Compound  Space group  Functional  Result
Ag<sub>2</sub>TiF<sub>6</sub>  P-31m  GGA-PBEsol  direction-averaged hole mass m<sub>h</sub> (harmonic mean) 5.048 m0
LaRhNiGa2  I-4m2  r²SCAN  DOS near E<sub>F</sub> (about ±0.2 eV) 0.679 states/eV per atom; Drude ħω_p (rms average over x, y and z) 4.311 eV; in-plane Drude plasma frequency 3.491 eV; c-axis unscreened plasma energy 5.601 eV; product of resistivity and electron mean free path, averaged over directions 12.87 10⁻¹⁶ Ω m²; basal-plane ρλ 17.32 10⁻¹⁶ Ω m²